Simulation summary

r2SCAN on HSE06 geometries predicts that an Al monovacancy paired with a H interstitial (V_{Al}–H_{i}) in Al1 N1 (charge -1, spin 1/2, about Cs symmetry, nucleus: N with 4 Al at 1.89 to 1.93 Å, 2.87 Å from the atom with the most spin, mean of 2 alike) (remark: in a test radical the isotropic part was over 25% off the all-electron value) has an isotropic ¹⁴N hfcc of 4.58 MHz and a ¹⁴N anisotropic hyperfine constant b (A∥ = a + 2b) of 2.19 MHz.
DD-PBE0 on HSE06 geometries gives a N self-interstitial (N_{i}) in β-Si3N4 (charge -2, spin 1/2, about C1 symmetry, nucleus: N with 3 Si at 1.70 to 1.83 Å, 2.3 Å from the atom with the most spin) (remark: this charge is never the stable one) an isotropic ¹⁴N hfcc of 6.48 MHz, a ¹⁴N anisotropic hyperfine constant b (A∥ = a + 2b) of 5.04 MHz, a quadrupolar coupling constant CQ for nitrogen-14 of -2.11 MHz and a site spin magnetisation (Voronoi-cell integration) of 0.087 electrons.
r2SCAN on HSE06 geometries predicts that substitutional Ge on the N site (Ge_{N}) in Ga1 N1 (charge +2, spin 3/2, about C3v symmetry, nucleus: N with 4 Ga at 1.90 to 1.97 Å, 3.2 Å from the atom with the most spin, mean of 3 alike) (remark: in a test radical the isotropic part was over 25% off the all-electron value) has an isotropic ¹⁴N hfcc of 4.44 MHz and a ¹⁴N anisotropic hyperfine constant b (A∥ = a + 2b) of 1.69 MHz.
PBEsol on HSE06 geometries predicts that C on Al's site next to N on O's site in α-Al2O3 (R-3c) (charge +1, spin 1/2, about C1 symmetry, nucleus: N with 1 C at 1.33 Å and 2 Al at 2.05 to 2.13 Å, part of the defect and with the most spin) (remark: this charge is never the stable one) has an isotropic ¹⁴N hfcc of 17.8 MHz, a ¹⁴N anisotropic hyperfine constant b (A∥ = a + 2b) of 25.0 MHz, a quadrupolar coupling constant CQ for nitrogen-14 of -3.15 MHz and a site spin magnetisation (Voronoi-cell integration) of 0.484 electrons.